Relaxed structures from a DFT study of these cases:
- Mo(CO)6 adsorbed on a full inhibitor layer of (dimethylamino)dimethyl(octyl)silane (bound by SiMe2(nOct)(NMe2) → SiC12H28N* + ½ H2; 2.6 per nm²) on bare Mo(110)
- the reaction [C12H28NSi]* + Mo(CO)6 → [C12H28NSi]Mo(CO)5* + CO at a full inhibitor layer of (dimethylamino)dimethyl(octyl)silane (bound by SiMe2(nOct)(NMe2) → SiC12H28N* + ½ H2; 2.6 per nm²) on bare Mo(110)
- the reaction Mo(CO)6 → Mo(CO)5* + CO* at a full inhibitor layer of (dimethylamino)dimethyl(octyl)silane (bound by SiMe2(nOct)(NMe2) → SiC12H28N* + ½ H2; 2.6 per nm²) on bare Mo(110)
- Mo(CO)6 adsorbed on a full inhibitor layer of (dimethylamino)dimethyl(octyl)silane (bound by SiMe2(nOct)(NMe2) → SiC12H28N* + ½ H2; 2.6 per nm²), less one molecule per cell, on bare Mo(110)
- the reaction [C12H28NSi]* + Mo(CO)6 → [C12H28NSi]Mo(CO)5* + CO at a full inhibitor layer of (dimethylamino)dimethyl(octyl)silane (bound by SiMe2(nOct)(NMe2) → SiC12H28N* + ½ H2; 2.6 per nm²), less one molecule per cell, on bare Mo(110)

They can include metastable forms and reference structures, such as a clean host or a free molecule. Learned potentials proposed many of the starting structures, and made any amorphous part.

A slab (C53H112Mo89N4O5Si4), relaxed in r2SCAN+rVV10 with the first 44 atoms held:
267
Lattice="12.9631 0 0 -6.1003 11.8623 0 0 0 32.5" pbc="T T F"
Mo 6.482 0 6
Mo 9.15 0.539 6
Mo 11.819 1.078 6
Mo 1.525 1.618 6
Mo 4.194 2.157 6
Mo 6.863 2.696 6
Mo 9.532 3.235 6
Mo -0.762 3.774 6
Mo 1.906 4.314 6
Mo 4.575 4.853 6
Mo 7.244 5.392 6
Mo -3.05 5.931 6
Mo -0.381 6.47 6
Mo 2.288 7.01 6
Mo 4.957 7.549 6
Mo 7.625 8.088 6
Mo -2.669 8.627 6
Mo 0 9.166 6
Mo 2.669 9.706 6
Mo 5.338 10.245 6
Mo -4.957 10.784 6
Mo -2.288 11.323 6
Mo 0 0 8.223
Mo 2.669 0.539 8.223
Mo 5.338 1.078 8.223
Mo 8.007 1.618 8.223
Mo 10.676 2.157 8.223
Mo 0.381 2.696 8.223
Mo 3.05 3.235 8.223
Mo 5.719 3.774 8.223
Mo 8.388 4.314 8.223
Mo -1.906 4.853 8.223
Mo 0.763 5.392 8.223
Mo 3.431 5.931 8.223
Mo 6.1 6.47 8.223
Mo 8.769 7.01 8.223
Mo -1.525 7.549 8.223
Mo 1.144 8.088 8.223
Mo 3.813 8.627 8.223
Mo 6.482 9.166 8.223
Mo -3.813 9.706 8.223
Mo -1.144 10.245 8.223
Mo 1.525 10.784 8.223
Mo 4.194 11.323 8.223
Mo 4.171 2.171 10.424
Mo -0.736 3.768 10.443
Mo 4.596 4.835 10.432
Mo 7.605 8.101 10.421
Mo -0.008 9.172 10.441
Mo 2.68 9.694 10.448
Mo 9.128 0.54 10.45
Mo 11.807 1.073 10.474
Mo 1.519 1.594 10.46
Mo 6.876 2.699 10.476
Mo 9.537 3.234 10.465
Mo 1.91 4.328 10.475
Mo 7.247 5.403 10.468
Mo 9.89 5.925 10.452
Mo -0.39 6.464 10.466
Mo 2.276 6.989 10.468
Mo 4.957 7.537 10.474
Mo -2.659 8.631 10.468
Mo 5.336 10.259 10.47
Mo -4.957 10.785 10.475
Mo -2.287 11.332 10.46
Mo 0.364 11.856 10.457
Mo 3.073 3.244 12.547
Mo 2.673 0.53 12.571
Mo 5.386 1.044 12.599
Mo 8.01 1.65 12.627
Mo 10.654 2.163 12.586
Mo 0.366 2.65 12.567
Mo 5.695 3.8 12.573
Mo -1.938 4.853 12.566
Mo 3.411 5.964 12.64
Mo 6.115 6.494 12.583
Mo 8.808 6.982 12.586
Mo -1.502 7.559 12.608
Mo 1.137 8.032 12.576
Mo 3.819 8.601 12.611
Mo 6.462 9.191 12.61
Mo -3.81 9.714 12.583
Mo 1.514 10.796 12.583
Mo 4.22 11.291 12.63
Mo 12.943 0.005 12.732
Mo 0.76 5.308 12.741
Mo -1.173 10.193 12.7
Mo 8.299 4.264 12.761
C -2.71 6.418 14.3
C 6.801 0.512 14.375
C 2.772 7.409 14.364
H -2.171 5.417 14.475
H 1.775 7.959 14.498
H 4.647 10.903 14.581
C 5.793 10.893 14.562
H 1.3 11.413 14.561
H 6.019 9.796 14.717
H -1.976 7.123 14.757
H 3.493 8.146 14.811
H 7.443 1.255 14.891
H 0.905 2.932 14.935
H 2.605 3.488 14.935
H 3.131 1.151 15.034
H -3.266 10.597 14.994
N 8.322 4.442 15.137
N -1.18 10.286 15.055
N 1.166 5.021 15.215
H 6.283 4.963 15.24
H -0.407 8.337 15.247
H -2.769 8.912 15.218
H 11.778 1.984 15.292
H 8.917 2.419 15.323
H 6.608 3.239 15.429
C 1.62 3.634 15.39
H 10.224 3.568 15.428
H 6.672 7.162 15.375
H 0.77 9.605 15.533
C -2.541 9.943 15.494
Si 5.397 0.1 15.556
H -0.803 4.432 15.599
Si 8.952 6.083 15.603
H 7.943 8.324 15.613
C 9.191 3.399 15.722
C 6.969 4.242 15.684
C -0.272 9.324 15.698
C 3.901 1.19 15.813
H 4.327 4.572 15.838
Si 2.442 6.198 15.755
H 4.237 2.23 15.863
H -0.481 6.144 15.934
C 7.599 7.336 15.928
C -0.075 5.138 16.003
H 3.43 10.281 16.054
H -4.511 11.55 16.139
C 11.821 1.597 16.317
Si 6.074 11.634 16.283
H 1.697 3.361 16.454
C 3.916 5.324 16.515
H 9.326 0.086 16.63
H 4.68 6.113 16.571
H -2.657 10.041 16.58
H 3.442 0.939 16.777
H 10.876 1.811 16.817
H 9.109 3.387 16.811
H 6.958 4.349 16.778
H -0.466 9.268 16.774
H -0.361 2.14 16.852
H 0.938 7.855 16.918
H 5.22 8.907 16.881
C 3.512 10.938 16.932
C -5.187 11.219 16.93
H 7.382 7.365 17.002
H -5.074 10.129 16.971
H 0.093 4.893 17.061
H -1.84 7.566 17.139
C 1.747 7.188 17.192
H -2.422 5.092 17.257
C 9.779 5.876 17.294
H 0.921 11.306 17.337
C -0.072 11.763 17.329
N 4.878 10.93 17.503
H 2.558 7.803 17.599
H 2.799 10.585 17.68
H 6.708 1.899 17.842
H 3.19 3.755 17.819
C 5.211 9.517 17.797
H -0.731 11.02 17.803
C 3.666 4.737 17.917
C -2.543 7.143 17.866
H 9.019 5.509 18
H 1.381 6.562 18.006
H -3.301 7.92 18.031
H 1.579 1.048 18.093
C 6.024 1.134 18.229
H 5.03 1.593 18.23
H 6.113 6.266 18.165
H 6.187 9.441 18.275
H -2.832 10.933 18.324
C -4.784 11.858 18.263
H 5.604 3.87 18.358
H 2.957 5.358 18.473
H 4.467 9.091 18.476
C 4.905 4.59 18.794
H 0.456 0.021 18.93
O 8.841 2.691 18.973
H -1.024 6.116 18.968
C -3.647 11.171 19.015
C 9.446 1.722 19.122
C 5.629 5.897 19.076
H -0.47 8.578 19.055
C -1.791 6.874 19.166
H 4.895 6.665 19.359
H -4.003 10.207 19.405
C 12.039 1.79 19.521
O -0.29 2.749 19.517
H 7.999 7.339 19.564
Mo 10.714 0.249 19.713
H 7.453 0.464 19.681
C 6.407 0.776 19.662
H 3.392 1.1 19.704
H 4.589 4.157 19.749
C -1.155 8.115 19.782
H 7.395 4.992 19.921
H -2.478 6.423 19.892
H -1.941 8.856 19.975
H -0.261 11.751 19.966
C 3.023 0.165 20.144
H 1.509 7.488 20.141
C 6.668 5.773 20.182
C 3.176 10.723 20.159
H 6.768 2.771 20.375
C 7.398 7.082 20.447
H 0.612 6.015 20.476
O 2.387 9.976 20.529
H 5.139 2.198 20.645
H 6.658 7.883 20.556
H -2.2 11.527 20.568
C 6.19 1.89 20.67
C 5.91 10.859 20.675
H 1.138 0.918 20.893
C 0.87 7 20.886
H 6.167 5.428 21.094
C -0.388 7.842 21.076
H 3.609 6.58 21.222
C 2.072 0.504 21.284
O 6.557 10.193 21.348
C 10.405 0.985 21.498
H 2.771 5.052 21.5
H -0.099 8.797 21.528
H 8.973 6.212 21.634
H 2.973 2.409 21.72
C 8.288 7.068 21.688
H -4.046 7.965 21.687
H -1.056 7.349 21.794
H -4.298 11.451 21.819
C 2.969 6.041 21.926
H 7.587 1.149 22.138
C 6.552 1.507 22.097
C 1.672 6.804 22.166
C 2.673 1.503 22.264
H 5.926 0.664 22.419
O 10.24 1.428 22.55
H 1.898 7.784 22.601
H 3.595 1.089 22.691
H 7.069 3.478 22.774
H 3.538 5.9 22.847
H 1.059 6.273 22.904
H 0.827 2.353 22.96
H 5.368 3.085 22.955
C 7.501 7.011 22.992
C 6.38 2.672 23.062
H 6.904 6.1 23.067
H 6.82 7.863 23.069
C 1.724 1.892 23.389
H 1.382 0.986 23.903
H 2.702 3.758 23.898
H 8.166 7.036 23.857
C 2.366 2.842 24.391
C 6.619 2.306 24.52
H 7.624 1.884 24.626
H 5.92 1.512 24.808
H 3.24 2.381 24.859
H 1.672 3.125 25.184
H 7.172 4.287 25.206
H 5.454 3.927 25.368
C 6.456 3.499 25.453
H 6.613 3.222 26.497

A slab (C42H84Mo89N3O6Si3), relaxed in r2SCAN+rVV10 with the first 44 atoms held:
227
Lattice="12.9631 0 0 -6.1003 11.8623 0 0 0 32.5" pbc="T T F"
Mo 6.482 0 6
Mo 9.15 0.539 6
Mo 11.819 1.078 6
Mo 1.525 1.618 6
Mo 4.194 2.157 6
Mo 6.863 2.696 6
Mo 9.532 3.235 6
Mo -0.762 3.774 6
Mo 1.906 4.314 6
Mo 4.575 4.853 6
Mo 7.244 5.392 6
Mo -3.05 5.931 6
Mo -0.381 6.47 6
Mo 2.288 7.01 6
Mo 4.957 7.549 6
Mo 7.625 8.088 6
Mo -2.669 8.627 6
Mo 0 9.166 6
Mo 2.669 9.706 6
Mo 5.338 10.245 6
Mo -4.957 10.784 6
Mo -2.288 11.323 6
Mo 0 0 8.223
Mo 2.669 0.539 8.223
Mo 5.338 1.078 8.223
Mo 8.007 1.618 8.223
Mo 10.676 2.157 8.223
Mo 0.381 2.696 8.223
Mo 3.05 3.235 8.223
Mo 5.719 3.774 8.223
Mo 8.388 4.314 8.223
Mo -1.906 4.853 8.223
Mo 0.763 5.392 8.223
Mo 3.431 5.931 8.223
Mo 6.1 6.47 8.223
Mo 8.769 7.01 8.223
Mo -1.525 7.549 8.223
Mo 1.144 8.088 8.223
Mo 3.813 8.627 8.223
Mo 6.482 9.166 8.223
Mo -3.813 9.706 8.223
Mo -1.144 10.245 8.223
Mo 1.525 10.784 8.223
Mo 4.194 11.323 8.223
Mo 9.517 3.249 10.448
Mo 4.584 4.827 10.419
Mo 7.597 8.113 10.414
Mo -4.935 10.768 10.431
Mo 9.152 0.539 10.476
Mo 11.808 1.062 10.464
Mo 1.519 1.602 10.46
Mo 4.187 2.155 10.452
Mo 6.884 2.697 10.471
Mo -0.748 3.77 10.455
Mo 1.897 4.321 10.459
Mo 7.246 5.405 10.474
Mo 9.899 5.928 10.47
Mo -0.387 6.467 10.498
Mo 2.261 7.007 10.459
Mo 4.953 7.539 10.451
Mo -2.664 8.613 10.468
Mo -0.022 9.167 10.454
Mo 2.676 9.711 10.483
Mo 5.338 10.263 10.471
Mo -2.286 11.328 10.457
Mo 0.384 11.86 10.457
Mo 3.404 5.898 12.536
Mo 6.114 6.495 12.542
Mo 12.911 0.04 12.613
Mo 2.688 0.543 12.584
Mo 5.353 1.066 12.6
Mo 8.017 1.601 12.602
Mo 10.654 2.135 12.573
Mo 0.426 2.717 12.595
Mo 3.045 3.228 12.59
Mo 5.683 3.761 12.566
Mo -1.942 4.879 12.598
Mo 8.802 7.006 12.598
Mo 3.861 8.679 12.606
Mo 6.506 9.18 12.565
Mo -3.822 9.725 12.567
Mo -1.115 10.216 12.586
Mo 1.533 10.778 12.6
Mo 8.278 4.287 12.732
Mo -1.515 7.591 12.677
Mo 1.181 8.025 12.651
Mo 0.713 5.305 12.79
Mo 4.166 11.223 12.824
C 2.805 7.414 14.245
C -0.662 1.563 14.293
C -2.821 6.414 14.357
H 3.507 6.485 14.389
H 11.294 2.095 14.485
H -2.283 5.416 14.542
H 3.523 8.198 14.615
H 0.055 2.337 14.684
H -2.126 7.163 14.819
H 6.022 5.367 15.109
H 2.155 0.479 15.192
H 6.105 3.594 15.183
N 7.993 4.545 15.15
H 6.756 7.55 15.188
H 7.533 10.338 15.245
H 3.021 4.405 15.292
H 1.654 3.306 15.387
N 1.112 5.355 15.362
N 4.512 11.312 15.367
H 9.385 1.145 15.518
H 8.071 2.487 15.456
H 9.651 3.293 15.535
C 6.568 4.527 15.543
H -2.97 10.127 15.502
Si 8.784 6.107 15.624
H -0.244 8.384 15.582
H 5.305 9.35 15.576
H 2.421 11.482 15.587
Si 12.132 0.367 15.705
H -0.627 4.211 15.732
C 2.036 4.265 15.747
Si 1.815 6.972 15.75
H 4.54 0.457 15.771
C 8.599 3.377 15.811
C 9.428 0.139 15.913
H -0.825 5.955 15.955
C 7.503 7.418 15.976
H 3.579 9.54 15.953
C 4.563 10.002 16.037
C -5.489 11.088 16.045
C -0.143 5.122 16.098
H 8.019 8.375 16.084
C -4.136 11.797 16.136
H -0.833 10.792 16.196
C 0.531 8.188 16.325
C -2.987 10.819 16.36
H 1.033 9.144 16.52
C -1.622 11.492 16.493
H 6.453 4.554 16.639
H 2.146 4.217 16.837
H 1.956 0.703 16.92
H 8.501 3.424 16.903
H 7.002 7.194 16.926
H 9.45 0.172 17.012
H 3.746 5.965 16.957
H 7.277 10.55 16.981
H -2.32 7.743 17.14
H 3.714 7.698 17.06
H 4.785 10.108 17.112
H 11.115 2.138 17.194
H 0.043 5.004 17.175
C 3.077 6.812 17.153
H -3.191 10.207 17.249
C 11.889 1.371 17.281
H -2.564 5.129 17.272
C 9.579 5.855 17.323
H 0.076 7.855 17.261
H 5.947 1.874 17.38
H 6.875 0.393 17.501
H -0.133 1.885 17.501
C 4.777 0.143 17.896
C -2.87 7.178 17.905
C 6.062 0.959 17.975
H 8.841 5.419 18.01
H 11.65 0.745 18.146
H -3.72 7.815 18.178
H 3.938 0.752 18.255
O 3.814 3.407 18.556
C 2.548 6.738 18.587
H -1.257 11.154 18.586
H 1.879 5.873 18.699
H 5.116 7.952 18.737
H -1.119 6.359 18.833
H 1.93 7.62 18.792
H -0.964 8.873 18.792
H 8.556 1.714 18.967
H 7.54 3.155 18.995
C -1.959 7.006 19.114
O -4.968 11.535 19.27
C 6.466 1.316 19.401
C 3.125 3.009 19.378
C 7.711 2.188 19.476
H 4.241 5.745 19.475
O -0.606 3.897 19.627
C 3.647 6.65 19.646
C -1.408 8.326 19.633
C 4.594 7.845 19.695
C 1.4 0.642 19.81
H 4.017 8.769 19.837
H 5.635 1.83 19.896
H -2.492 6.471 19.911
H 7.142 8.947 19.913
H 6.626 0.393 19.968
H -2.227 8.959 19.995
H 0.871 9.767 19.992
C 0.299 3.346 20.057
H 0.336 7.361 20.437
H 8.01 2.378 20.508
H 3.184 6.534 20.633
H 6.168 6.759 20.671
C -0.353 8.166 20.723
C 5.625 7.705 20.808
Mo 1.885 2.331 20.873
C 6.63 8.847 20.878
C 0.449 9.44 20.954
H 6.097 9.793 21.039
H -3.778 9.984 21.198
H 2.834 10.862 21.151
H -0.222 10.246 21.276
H 2.235 8.465 21.634
C 3.413 1.253 21.731
H -0.823 7.843 21.659
H 5.106 7.617 21.771
H 8.225 7.731 21.786
C 2.374 3.963 22.021
C 7.663 8.651 21.983
C 1.584 9.286 21.957
C -4.334 9.819 22.123
C 2.405 10.56 22.111
O 4.235 0.63 22.221
C 0.625 1.701 22.365
H -4.872 10.743 22.354
H 1.784 11.387 22.465
O 2.638 4.856 22.682
H 3.226 10.431 22.818
H 7.143 8.491 22.934
H 1.178 8.983 22.928
H -3.608 9.651 22.921
O -0.082 1.357 23.194

A slab (C42H84Mo89N3O6Si3), relaxed in r2SCAN+rVV10 with the first 44 atoms held:
227
Lattice="12.9631 0 0 -6.1003 11.8623 0 0 0 32.5" pbc="T T F"
Mo 6.482 0 6
Mo 9.15 0.539 6
Mo 11.819 1.078 6
Mo 1.525 1.618 6
Mo 4.194 2.157 6
Mo 6.863 2.696 6
Mo 9.532 3.235 6
Mo -0.762 3.774 6
Mo 1.906 4.314 6
Mo 4.575 4.853 6
Mo 7.244 5.392 6
Mo -3.05 5.931 6
Mo -0.381 6.47 6
Mo 2.288 7.01 6
Mo 4.957 7.549 6
Mo 7.625 8.088 6
Mo -2.669 8.627 6
Mo 0 9.166 6
Mo 2.669 9.706 6
Mo 5.338 10.245 6
Mo -4.957 10.784 6
Mo -2.288 11.323 6
Mo 0 0 8.223
Mo 2.669 0.539 8.223
Mo 5.338 1.078 8.223
Mo 8.007 1.618 8.223
Mo 10.676 2.157 8.223
Mo 0.381 2.696 8.223
Mo 3.05 3.235 8.223
Mo 5.719 3.774 8.223
Mo 8.388 4.314 8.223
Mo -1.906 4.853 8.223
Mo 0.763 5.392 8.223
Mo 3.431 5.931 8.223
Mo 6.1 6.47 8.223
Mo 8.769 7.01 8.223
Mo -1.525 7.549 8.223
Mo 1.144 8.088 8.223
Mo 3.813 8.627 8.223
Mo 6.482 9.166 8.223
Mo -3.813 9.706 8.223
Mo -1.144 10.245 8.223
Mo 1.525 10.784 8.223
Mo 4.194 11.323 8.223
Mo 9.516 3.25 10.448
Mo 4.585 4.827 10.417
Mo 4.953 7.54 10.449
Mo 7.599 8.112 10.414
Mo -4.935 10.77 10.432
Mo 9.152 0.538 10.474
Mo 11.807 1.061 10.464
Mo 1.518 1.603 10.459
Mo 4.187 2.154 10.452
Mo 6.884 2.698 10.471
Mo -0.75 3.769 10.454
Mo 1.896 4.319 10.457
Mo 7.247 5.406 10.474
Mo 9.899 5.929 10.471
Mo -0.386 6.467 10.496
Mo 2.261 7.007 10.457
Mo -2.663 8.615 10.467
Mo -0.019 9.167 10.453
Mo 2.676 9.711 10.481
Mo 5.339 10.26 10.469
Mo -2.285 11.328 10.457
Mo 0.383 11.86 10.456
Mo 3.408 5.897 12.528
Mo 6.116 6.493 12.543
Mo 12.912 0.043 12.617
Mo 2.689 0.542 12.584
Mo 5.351 1.066 12.603
Mo 8.017 1.603 12.6
Mo 10.647 2.137 12.574
Mo 0.421 2.714 12.594
Mo 3.045 3.226 12.59
Mo 5.689 3.76 12.565
Mo -1.943 4.88 12.597
Mo 8.805 7.006 12.595
Mo 3.858 8.677 12.603
Mo 6.507 9.178 12.563
Mo -3.818 9.729 12.569
Mo -1.115 10.218 12.59
Mo 1.529 10.777 12.598
Mo 8.279 4.287 12.745
Mo -1.511 7.593 12.675
Mo 1.182 8.023 12.653
Mo 0.717 5.304 12.783
Mo 4.164 11.223 12.817
C 2.815 7.405 14.242
C -0.686 1.574 14.3
C -2.803 6.429 14.351
H 3.526 6.48 14.375
H 11.281 2.13 14.484
H -2.292 5.42 14.545
H 3.53 8.186 14.621
H 0.043 2.329 14.698
H -2.089 7.166 14.805
H 6.045 5.403 15.109
H 6.137 3.638 15.238
H 3.047 4.379 15.2
N 8.019 4.597 15.188
H 6.741 7.573 15.154
H 7.559 10.418 15.172
H 2.095 0.613 15.34
H 1.694 3.267 15.328
N 1.137 5.313 15.342
N 4.455 11.313 15.34
H 9.311 1.138 15.421
H 2.36 11.469 15.546
H 8.1 2.552 15.576
H 9.681 3.355 15.594
C 6.593 4.582 15.574
Si 8.797 6.174 15.625
H -0.252 8.325 15.629
H 5.253 9.359 15.596
H -2.953 10.258 15.638
Si 12.076 0.364 15.694
H -0.606 4.164 15.685
C 2.08 4.224 15.689
Si 1.83 6.932 15.74
H 4.525 0.51 15.82
C 9.361 0.147 15.857
C 8.635 3.453 15.885
C 7.504 7.485 15.932
H 3.52 9.544 15.944
H -0.793 5.899 15.967
H 8.01 8.452 15.984
C 4.5 10.013 16.034
C -5.533 11.101 16.022
C -0.114 5.059 16.08
C 1.875 0.006 16.236
C 0.553 8.138 16.343
H 1.053 9.098 16.515
C -3.036 10.946 16.493
H -0.883 10.966 16.594
H 6.47 4.647 16.667
C -1.711 11.683 16.666
H 2.231 4.154 16.773
H 3.856 6.009 16.796
H 7.023 7.302 16.902
H 7.212 10.486 16.902
H 9.374 0.22 16.954
H 8.556 3.545 16.976
H -2.311 7.891 17.024
H 1.767 0.721 17.062
C 3.092 6.725 17.129
H 4.706 10.139 17.11
H 11.009 2.073 17.223
H 0.076 4.905 17.152
H 3.621 7.683 17.209
C 11.801 1.323 17.294
H 5.752 2.2 17.304
H -2.542 5.291 17.321
C 9.598 6.014 17.335
H 0.139 7.805 17.298
H -3.239 10.326 17.376
H -0.238 1.846 17.558
C -2.856 7.377 17.828
H 6.65 0.81 17.879
C 4.504 0.585 17.98
H 11.552 0.655 18.125
H 3.638 1.245 18.105
C 5.767 1.431 18.087
H 8.864 5.619 18.052
H -3.71 8.026 18.056
H 1.856 5.493 18.426
C 2.571 6.317 18.511
H -0.902 9.117 18.568
H -1.117 6.614 18.831
H 5.185 7.294 18.818
H 0.791 10.582 18.841
H -1.628 11.735 18.817
H 7.104 3.811 18.871
H 2.012 7.152 18.945
C -1.945 7.304 19.047
O 1.893 2.986 19.133
H 4.194 5.018 19.059
H 3.029 11.573 19.221
H 8.069 2.399 19.304
H 1.911 9.31 19.28
O 7.527 10.446 19.276
C -1.362 8.657 19.449
C 5.925 2.088 19.453
C 3.68 5.895 19.474
C 7.167 2.963 19.559
H 5.032 2.687 19.671
H -2.168 9.34 19.748
C 1.397 10.198 19.669
C 4.704 6.987 19.755
C 1.5 2.263 19.928
H -2.488 6.862 19.892
H 7.294 7.902 20.022
C -5.426 11.325 20.006
H 4.19 7.879 20.14
C 2.432 11.24 20.074
H 5.956 1.305 20.221
H 0.344 7.711 20.338
H 3.234 5.567 20.422
H 6.266 5.644 20.362
H 8.058 0.261 20.507
O 10.768 1.986 20.635
H 7.299 3.363 20.566
C -0.339 8.538 20.574
C 5.782 6.553 20.74
C 0.494 9.792 20.833
H 3.118 10.836 20.824
C 11.822 1.624 20.883
C 6.84 7.62 20.98
H -0.162 10.631 21.092
H -3.572 8.655 21.288
Mo 0.762 1.001 21.36
H 6.359 8.53 21.365
H 8.451 6.311 21.526
H -0.855 8.245 21.495
H 5.317 6.275 21.694
H 1.121 9.616 21.715
C 2.662 0.371 21.826
C 7.938 7.185 21.942
O 3.717 0.014 22.076
C -4.018 8.294 22.218
C 0.92 2.518 22.738
H -4.5 9.144 22.707
C 6.829 11.627 22.799
H 7.487 6.854 22.884
H -3.207 7.956 22.866
O 1.021 3.365 23.497
O 6.367 10.946 23.591

A slab (C42H84Mo89N3O6Si3), relaxed in r2SCAN+rVV10 with the first 44 atoms held:
227
Lattice="12.9631 0 0 -6.1003 11.8623 0 0 0 32.5" pbc="T T F"
Mo 6.482 0 6
Mo 9.15 0.539 6
Mo 11.819 1.078 6
Mo 1.525 1.618 6
Mo 4.194 2.157 6
Mo 6.863 2.696 6
Mo 9.532 3.235 6
Mo -0.762 3.774 6
Mo 1.906 4.314 6
Mo 4.575 4.853 6
Mo 7.244 5.392 6
Mo -3.05 5.931 6
Mo -0.381 6.47 6
Mo 2.288 7.01 6
Mo 4.957 7.549 6
Mo 7.625 8.088 6
Mo -2.669 8.627 6
Mo 0 9.166 6
Mo 2.669 9.706 6
Mo 5.338 10.245 6
Mo -4.957 10.784 6
Mo -2.288 11.323 6
Mo 0 0 8.223
Mo 2.669 0.539 8.223
Mo 5.338 1.078 8.223
Mo 8.007 1.618 8.223
Mo 10.676 2.157 8.223
Mo 0.381 2.696 8.223
Mo 3.05 3.235 8.223
Mo 5.719 3.774 8.223
Mo 8.388 4.314 8.223
Mo -1.906 4.853 8.223
Mo 0.763 5.392 8.223
Mo 3.431 5.931 8.223
Mo 6.1 6.47 8.223
Mo 8.769 7.01 8.223
Mo -1.525 7.549 8.223
Mo 1.144 8.088 8.223
Mo 3.813 8.627 8.223
Mo 6.482 9.166 8.223
Mo -3.813 9.706 8.223
Mo -1.144 10.245 8.223
Mo 1.525 10.784 8.223
Mo 4.194 11.323 8.223
Mo 6.883 2.691 10.448
Mo 9.538 3.224 10.444
Mo 4.595 4.845 10.4
Mo 9.871 5.946 10.412
Mo -0.397 6.497 10.445
Mo 2.289 6.986 10.448
Mo 7.596 8.101 10.442
Mo 0.007 9.167 10.446
Mo -4.921 10.762 10.432
Mo -2.293 11.316 10.406
Mo 9.165 0.545 10.481
Mo 11.839 1.079 10.515
Mo 1.554 1.594 10.459
Mo 4.209 2.145 10.461
Mo -0.767 3.77 10.462
Mo 1.881 4.3 10.492
Mo 7.219 5.395 10.469
Mo 4.927 7.552 10.478
Mo -2.678 8.63 10.452
Mo 2.666 9.701 10.521
Mo 5.329 10.254 10.462
Mo 0.387 11.857 10.467
Mo 5.346 1.066 12.509
Mo 8.051 1.652 12.633
Mo 3.197 3.349 12.584
Mo 8.328 4.4 12.583
Mo -1.925 4.874 12.558
Mo 3.405 5.923 12.622
Mo 6.055 6.478 12.562
Mo 8.766 6.992 12.636
Mo -1.627 7.492 12.58
Mo 3.805 8.663 12.627
Mo 6.504 9.169 12.572
Mo -3.812 9.699 12.56
Mo -1.141 10.201 12.558
Mo 1.54 10.846 12.628
Mo 6.828 11.792 12.596
Mo 2.664 0.509 12.715
Mo 10.657 2.145 12.695
Mo 5.775 3.732 12.734
Mo 0.647 5.431 12.681
Mo 0.52 2.557 12.841
Mo 1.016 8.192 12.763
Mo 4.169 11.263 12.794
C -0.466 3.988 13.961
C 1.787 6.414 14.043
C 2.275 2.282 14.11
O 2.729 7.346 14.24
C 12.373 1.093 14.42
O -1.759 3.81 14.354
C 0.369 9.649 14.415
H -0.681 10.149 14.472
H 11.358 1.552 14.62
C 8.549 5.465 14.571
H 1.027 10.572 14.579
O 2.68 1.181 14.695
H 8.547 6.58 14.741
H -1.021 7.149 14.685
H 7.031 1.467 14.783
H 8.353 2.708 14.833
H 6.197 7.155 14.797
H 0.088 1.817 14.915
H 9.489 5.112 15.009
H -2.654 7.908 15.009
H 4.895 9.028 14.999
N 6.368 3.463 15.061
H 7.329 9.703 15.109
Mo 1.468 4.302 15.162
H 4.847 6.077 15.238
N 4.346 11.061 15.204
C 7.377 2.41 15.258
H 3.166 9.325 15.287
H 4.833 2.062 15.458
C 5.847 6.392 15.527
C -1.774 7.409 15.461
C 4.173 9.642 15.548
H 2.318 11.541 15.497
Si 7.096 5.02 15.643
H 9.525 1.025 15.732
H 4.364 3.739 15.671
Si 5.975 11.673 15.741
C 5.174 3.035 15.824
H -2.109 6.448 15.856
C 3.289 11.821 15.901
C 7.138 10.239 16.054
H 7.529 2.185 16.323
Si 0.16 9.291 16.297
H -4.175 11.646 16.315
C 0.071 4.832 16.425
C 2.732 5.222 16.372
H -3.699 9.976 16.377
C 1.693 2.939 16.548
H 5.757 6.938 16.471
N -1.152 8.192 16.487
H 4.315 9.454 16.621
H -1.203 11.374 16.591
H 2.217 7.949 16.716
H 6.638 9.518 16.714
C -4.49 10.669 16.692
H 0.526 11.689 16.785
H 5.397 2.945 16.895
C -0.274 10.976 17.009
H 3.299 11.628 16.981
H 11.184 1.622 17.211
O -0.756 4.978 17.223
O 3.375 5.725 17.192
C 11.833 0.753 17.345
H 8.622 4.163 17.338
C 1.656 8.713 17.26
O 1.886 2.233 17.447
C 7.68 4.723 17.407
H 2.316 9.578 17.355
H 8.42 6.764 17.57
H -0.165 1.128 17.687
C -1.862 8.075 17.745
H -2.9 8.419 17.651
H 6.988 4.084 17.967
H 11.419 0.132 18.144
H -1.878 7.033 18.083
H -0.379 10.959 18.097
C 7.936 6.008 18.205
C -4.539 10.71 18.218
H 3.158 0.278 18.319
H 6.981 6.445 18.52
H -1.386 8.67 18.525
H 0.79 7.247 18.589
H -4.764 9.705 18.605
H -2.451 10.49 18.612
H -5.363 11.346 18.553
C 1.34 8.191 18.669
C -3.238 11.215 18.823
H 3.324 7.405 18.938
H 9.79 5.387 19.073
H 3.431 9.954 19.141
H 0.679 8.888 19.201
C 8.82 5.762 19.424
C 2.599 7.987 19.514
H -3.723 7.862 19.649
H 8.388 4.956 20.029
H 5.289 8.605 20.025
C 3.247 9.282 19.99
C 9.04 6.997 20.291
C -3.297 11.454 20.323
H 2.349 7.385 20.395
H 2.135 0.433 20.537
H 4.616 0.75 20.452
H 5.304 11.062 20.585
H -1.868 6.567 20.696
C 4.561 9.042 20.722
H 2.551 9.815 20.651
H -1.252 10.889 20.668
H 8.119 7.237 20.837
H -3.738 10.581 20.819
C -1.923 11.723 20.923
C -2.763 6.839 21.267
H 7.21 9.687 21.341
H -2.338 8.937 21.38
C 5.152 10.293 21.354
H 4.403 8.287 21.503
H 0.168 8.796 21.614
H 0.109 7.035 21.654
H -2.959 6.001 21.947
H 0.258 0.242 22.107
C -2.495 8.103 22.076
C 6.471 10.036 22.071
H 4.429 10.714 22.063
C 0.04 7.932 22.273
C 4.164 0.036 22.435
H 6.05 1.096 22.595
H 3.533 0.894 22.694
H -3.393 8.354 22.653
H 6.338 9.215 22.785
H 0.086 11.212 22.799
C 6.999 11.266 22.797
H -2.415 11.022 22.888
C 5.558 0.217 23.019
H 0.883 7.917 22.967
C -1.292 8.013 23.011
H -4.994 11.077 23.26
H 6.307 11.58 23.581
H -1.405 7.143 23.668
H -1.282 8.891 23.666
H 5.531 0.341 24.103
